Calculations on Ag₃Zr₂F₁₄ (silver zirconium fluoride) (C2/m) with r2SCAN yield a net magnetization of 0.00 μ_B/atom.

With r2SCAN, we obtain for Nb3VO8 (Cm) a net magnetization of 0.00 μ_B/atom.

With r2SCAN, we obtain for V4AlSn (P4/mmm) a net magnetization of 0.00 μ_B/atom.

With r2SCAN, we obtain for RbDy₂CuSe₄ (rubidium dysprosium copper selenide) (Cmcm) (remark: 4f moments left out) a net magnetization of 0.00 μ_B/atom.

Calculations on YS2 (C2/m) with r2SCAN yield a net magnetization of 0.00 μ_B/atom.

Calculations on NaGe₂N₃ (Cmc2₁) with r2SCAN yield a net magnetization of 0.00 μ_B/atom.

With PBEsol, we obtain for Ti3SnN (P4/mmm) (remark: the magnetic order is undecided) a net magnetization of 0.18 μ_B/atom.

With r2SCAN, we obtain for GaSiO₃ (P3̄1m) a net magnetization of 0.00 μ_B/atom.

With r2SCAN, we obtain for Y4NiGe8 (Pmm2) a net magnetization of 0.00 μ_B/atom.

With r2SCAN+rVV10, we obtain for NiAs-type TiAs a net magnetization of 0.00 μ_B/atom.

Calculations on AgGa3As2Se2 (P-4m2) with r2SCAN yield a net magnetization of 0.00 μ_B/atom.

Calculations on LiZnSb (lithium zinc antimonide) (F4̄3m) with r2SCANh yield a net magnetization of 0.00 μ_B/atom.

With r2SCAN, we obtain for intermetallic YCuPb (P6₃mc) a net magnetization of 0.00 μ_B/atom.

Calculations on AgSn₃Te₄ (silver tin telluride) (Pm3̄m) with r2SCAN+rVV10 yield a net magnetization of 0.00 μ_B/atom.

Calculations on Cs₂TeO₄ (Pnma) with r2SCAN yield a net magnetization of 0.00 μ_B/atom.

Calculations on intermetallic Hf₄NiGa (P4/mcc) with r2SCAN (remark: the magnetic order is undecided) yield a net magnetization of 0.09 μ_B/atom.